Simulation summary

formula; symmetry; case; functional; remark; isotropic hyperfine constant a(²⁹Si) [MHz]; anisotropic HF interaction constant b for ²⁹Si (defined by A∥ = a + 2b) [MHz]
diamond cubic silicon; Fd-3m, cubic; platinum–carbon defect pair (Pt_Si–C_i), charge -1, spin 1/2, about Cs symmetry, nucleus: Si with 1 C at 1.81 Å and 3 Si at 2.34 to 2.42 Å, 1.81 Å from the atom with the most spin; hybrid DFT (HSE06); the isotropic part lacks core polarization; 33.9; -0.78